Q: What does r2SCAN give for Li2B2Se5 (No. 15)?
A: The modulus of rigidity is 32.1 GPa, the tensile modulus is 78.1 GPa, the Poisson's ratio σ is 0.22, the density ρ is 4.27 g cm⁻³, the bulk modulus B is 45.1 GPa and the universal anisotropy index (5G_V/GR + KV/KR − 6) is 0.67.

Q: What does r2SCAN give for Sc6Au2ON (Fm-3m)?
A: The bare intraband plasma frequency ħω_p is 2.37 eV, the first (lowest) plasmon energy is 12.98 eV, the solar absorptance αs (opaque) is 54 %, the VLT (10 nm film) is 28 % and the mean interband ε″ (800–2500 nm) is 17.

Q: What does r2SCAN give for La3RhGa (No. 12)?
A: The La 5d electron count per atom (filled states) is 2.1, the mean energy of the filled lanthanum 5d states measured from the Fermi level is -1.56 eV, the La 4f electron count per atom (filled states) is 0.2, the mean energy of the filled lanthanum 4f states measured from the Fermi level is -1.44 eV, the Rh 4d electron count per atom (filled states) is 8.3 and the mean energy of the filled rhodium 4d states measured from the Fermi level is -2.58 eV.

Task: estimate the r2SCAN result for Cr6RhIr5 (Immm).
Answer: Cr 3d electron count per atom (filled states) 5.0, mean energy of the filled chromium 3d states measured from the Fermi level -2.03 eV, Rh 4d electron count per atom (filled states) 8.3, mean energy of the filled rhodium 4d states measured from the Fermi level -2.88 eV, Ir 5d electron count per atom (filled states) 7.9 and mean energy of the filled iridium 5d states measured from the Fermi level -3.23 eV

Task: estimate the r2SCAN+U result for Ca2FeTeO6 (No. 2).
Answer: mean atoms-in-molecules (AIM) charge on Ca 1.62 e, mean atoms-in-molecules (AIM) charge on Fe 1.51 e, mean atoms-in-molecules (AIM) charge on Te 3.41 e and mean atoms-in-molecules (AIM) charge on O -1.36 e

Q: What does r2SCAN give for GdTa3O9 (No. 11)?
A: The mean local plus induced spin moment per Gd atom is 7 Bohr magnetons.

Task: estimate the HSE06 result for ordered Sc3PTe1.5Se0.5 (No. 12).
Answer: calculated band gap including spin-orbit coupling 0.00 eV

Task: estimate the r2SCAN result for Pd2RhS4 (No. 74).
Answer: absorption cross section per unit volume of a small sphere in water from 400 to 700 nm 16 μm²/μm³ and absorption cross section per unit volume of a small sphere in water from 700 to 1350 nm 5.3 μm²/μm³

Task: estimate the r2SCAN result for ordered Hf2Sn0.5Si0.5 (No. 124) (remark: metallic, and in good metals electrons carry most of the heat).
Answer: Pugh ratio (K/G) 1.52, longitudinal sound velocity 4.62 km/s, transverse speed of sound 2.74 km/s, average sound velocity 3.03 km/s, Debye temperature (ΘD) 331 K and theoretical minimum κL 0.76 W/(m K)

Task: estimate the r2SCAN result for LaNi5Si2 (Immm).
Answer: elastic tensor component C44 39.7 GPa, elastic tensor component C55 88.3 GPa and elastic tensor component C66 64.3 GPa

Task: estimate the r2SCAN result for Mn2Ru (Fd-3m).
Answer: absolute value of the nuclear quadrupole coupling constant of ruthenium 16.2 MHz and frequency of the uppermost Ru NQR line 4.66 MHz

Q: What does HSE06 give for Rb3IrF7 (Cm)?
A: The maximum absolute local magnetic moment on Ir (atomic-sphere integration) is 0.54 Bohr magnetons.

Q: What does r2SCAN give for ZrVAs (No. 62)?
A: The absolute value of the nuclear quadrupole coupling constant of vanadium is 2.65 MHz, the frequency of the uppermost V NQR line is 0.564 MHz, the electric field gradient Vzz at As is -3.20 ×10²¹ V/m², the arsenic electric field gradient (EFG) asymmetry parameter is 0.52, the absolute value of the nuclear quadrupole coupling constant of arsenic is 24.1 MHz and the frequency of the uppermost As NQR line is 12.6 MHz.

Q: What does r2SCAN+U give for double perovskite La2CoRuO6?
A: The electron m* at 9° relative to the a–b plane normal is 3.4 m0, the me* along b is 6.0 m0 and the electron effective mass at 9° from the a axis is 9.6 m0.

Task: estimate the r2SCAN+U+rVV10 result for CoGa2Cl8 (C2/c).
Answer: chlorine 3p band centre (filled states only, valence band top at zero) -1.66 eV

Q: What does r2SCAN+U give for Ca3FeAlSi3O12 (No. 206)?
A: The elastic tensor component C11 is 303 GPa, the elastic tensor component C12 is 92.5 GPa and the elastic tensor component C44 is 92.6 GPa.